Calculated properties

| formula | space group | theory | V/N [Å³/atom] |
|---|---|---|---|
| Rb2PdCd2Cl8 | C2/m | r2SCAN | 26.9 |